DFT results

ordered ZnS0.25Se0.75 (space group P4/mmm, no. 123) was studied in DFT (r2SCAN) (remark: doubtful), where its mean density of states in a window of roughly ±0.2 eV centred on EF equals 0.143 states/eV per atom.

Within DFT (PBEsol), ordered Ga0.5Al0.5Bi (space group P3m1, no. 156) ([0001] axis strained uniaxially by -2.4%) is found to have a wavenumber of the lowest-lying optical phonon at the Brillouin zone centre (negative if imaginary) of 21.38 cm-1.

Within DFT (r2SCAN), Ba2O6ScTa (space group Pmm2, no. 25) is found to have an atomic volume of 14 Å³/atom.

C6Si5Sn (space group P3m1, no. 156) was studied in DFT (PBE) (remark: without LO-TO splitting), where its highest phonon wavenumber at q = 0 (without LO–TO splitting) equals 908 cm-1.